{"formula": "aqueous [Sn(C3H2O4)2(H2O)2] complex", "case": "octahedral, singlet, ligand bound by 4 carboxyl O; ligand, in any protonation state: malonate", "xc": "ωB97M-V/SMD//B3LYP-D4 with no outer waters", "lowest Wiberg bond order from Sn to the ligand's carboxyl O": 0.50, "highest Wiberg bond order from Sn to the ligand's carboxyl O": 0.52, "Wiberg bond order from Sn to water": 0.36}